Computed values

| compound | system | theory | remark | result |
|---|---|---|---|---|
| O vacancy decorated with 2 H near the interface of Al₂O₃ on an Ga-terminated GaAs(001) substrate | 0.1 Å into the amorphous Al2O3 from interface 1, the upper cation-terminated (001) face of GaAs against Al2O3 | TASK | one site in one model; a metastable level in HSE06; includes a wider rearrangement of the stack; the same calculation in HSE06 missed its lab check | -1/-2 trap level above the GaAs valence band edge 0.59 eV |
| Ga on As's site near the interface of pseudomorphic Al0.25Ga0.75As on GaAs(001) | 0.9 Å into the GaAs from interface 1, at a site bonded to 4 Ga | HISS | one site in one model; one charge is only metastable; not converged with the cell's size; the same calculation in HSE06 missed its lab check | +2/+1 trap level above the GaAs valence band edge -0.20 eV |